Computed values

NiZnSn2 [P-3m1], at 7.5 GPa
functional: DFT (LDA)
lowest optical-branch frequency at the BZ center (negative for an imaginary mode): 142.1 1/cm